DFT results

Within r²SCAN+rVV10, the reaction Ge-H* + SiH(NMe2)3 → Ge-NMe2* + SiH2(NMe2)2 (ligand's swap with surface hydrogen) on H-covered Ge(100)-(2×1) at 1 ML (one H per dimer atom) (1.28 nm² cell) is found to have a new Ge-N bond length in the product of 1.86 Å.